DFT results

r²SCAN+rVV10//rev-vdW-DF2 gives the reaction CH2CCHCC* → CHCCHCC* + H* on Sc/Si-terminated ScSi(010) (axes c < a < b) (remark: not checked against measurements) a reaction energy with each species adsorbed separately of 0.13 eV. optB88-vdW//rev-vdW-DF2 gives the formation of adsorbed EtCp and SiCl2 from adsorbed cyclo[C(CH2CH3)(SiCl2)CHCHCHCH] on CsCl-type RuSi(110) terminated by both ruthenium and silicon (remark: not checked against measurements) a reaction energy with each species adsorbed separately of 0.02 eV. rev-vdW-DF2 predicts that Co(acac)2(ad) → Co(CH3C(O)CHC(CH2)O)(acac)(ad) + H(ad) on the (0001) face of cobalt (acac: acetylacetonate) (remark: this method puts whole depositions too far uphill) has a reaction energy with each species adsorbed separately of -0.37 eV. r²SCAN+rVV10//rev-vdW-DF2 predicts that the surface reaction SiCl2I* → SiCl2* + I* on the Si-terminated PtSi(011) surface (axes b < a < c) (remark: not checked against measurements) has a reaction energy with each species adsorbed separately of -0.42 eV. r²SCAN+rVV10 predicts that the reaction O-H* + Ru(EtCp)2 → O-Ru(EtCp)* + EtCpH (Ru(EtCp)2 = bis(ethylcyclopentadienyl)ruthenium) on a-HfO2 (6.7 OH/nm²) (surface cell area 1.19 nm²) (remark: not checked against measurements; one patch of a glass that a learned potential made) has an energy of the adsorbed products relative to the separated reactants of -0.10 eV, a ΔE_r for non-interacting reactants going to non-interacting products of 1.28 eV, an energy of the separated products relative to the separated reactants, with surface annealing of 1.17 eV and an energy cost of desorbing the volatile by-product of 1.38 eV. r²SCAN+rVV10//rev-vdW-DF2 gives the reaction cyclo[C(CHCH)CH(O)CHCHCHCH]* + O* → cyclo[C(CHC)CH(O)CHCHCHCH]* + OH* on Ru(10-11) (remark: not checked against measurements) a reaction energy with each species adsorbed separately of 0.11 eV. RPBE//r²SCAN+rVV10 predicts that the etch step *IrF2 + *F → IrF3(g) (the Ir is an adatom, and takes F from the terrace) on Ir(111) bearing 1.0 terrace F per nm² (1.02 nm² supercell) (remark: not checked against measurements) has a reaction energy with the products still adsorbed of -0.08 eV. rev-vdW-DF2 on r²SCAN+rVV10 geometries gives the reaction Si-N + H2S → Si-SH + H-N of one molecule with one Si-N bond in a-SiN:H with 20 at.% H (Si44N62H26 model) (one typical site, r(Si–N) = 1.77 Å, CN of attacked Si = 1 H + 3 N, CN of leaving N = 3 Si, θ(Si–N–Si) = 106°, 126° from the reacting bond) (remark: the same calculation in r2SCAN+rVV10 missed its lab check on reaction energies; the glass is a bond-switching model; other bonds change too) an energy of the product minus that of the free molecule plus the empty glass of 1.97 eV. r²SCAN+rVV10 gives the reaction RuO4 → RuO4* (in which the surface's Si-N bond parts) on a-Si3N4 surface bearing 4.3 NH2 groups and 4.3 NH groups per nm² (surface cell area 1.16 nm²) (remark: not checked against measurements; its edge-sharing tetrahedra may be unusually reactive; its electronic state is in doubt; one patch of a glass that a learned potential made; the slab has a lower form) a reaction energy before product desorption, relative to the separated reactants, with the surface annealed of -1.44 eV. optB88-vdW//rev-vdW-DF2 gives the reaction Mo(N(CH3)2)* → Mo* + N(CH3)2* on Si-terminated Mo5Si3(110) (remark: this method puts whole depositions too far uphill) a reaction energy with each species adsorbed separately of 0.38 eV. r²SCAN+rVV10//rev-vdW-DF2 gives the reaction Rh(CH2CHCH2)2* + H* → Rh(CH2CHCH2)* + CH3CHCH2* on Rh(211) (remark: this method puts whole depositions too far uphill; the slab's lower magnetic state isn't used) a reaction energy with each species adsorbed separately of -0.04 eV. optB88-vdW//rev-vdW-DF2 predicts that the reaction cyclo[CH(SiI)CHCHCHCH]* → cyclo[CH(Si)CHCHCHCH]* + I* on Si-terminated TiSi(210) (axes b < c < a) (remark: not checked against measurements) has a reaction energy with each species adsorbed separately of 0.29 eV.